reaction RuF5* + Al* → RuF4* + AlF* on Ru(0001) precovered with 13.8 Al per nm², 1.02 nm² surface supercell by rev-vdW-DF2 (remark: this method missed its lab check on clean surfaces' barriers; an adsorbed state may be short-lived; it may split as it lands; the surface itself rearranges; the barrier may be too high, as the path starts above the reactants' lowest state; further bonds break past the saddle) -> activation barrier from the separately adsorbed reactants 1.32 eV
the reaction H2O* + O* → 2 OH* on Ir(100) by r2SCAN+rVV10//rev-vdW-DF2 (remark: the same calculation in rev-vdW-DF2 missed its lab check; a lower minimum lies just before the saddle; the top lies below the separated reactants or products) -> activation barrier from the separately adsorbed reactants -0.18 eV